Computed values

At the DFT-PBEsol level, Cr2IrAu5 (I4/mmm) shows an energy relative to the composition-weighted average of CrIr3 and CrAu3 in their Pm-3m forms of 109.9 meV per atom, a VRH Poisson's ratio of 0.365, a polycrystalline longitudinal sound velocity of 3.935 km/s, an aggregate shear-wave velocity VS of 1.812 km/s and a ΘD (elastic) of 242.2 K.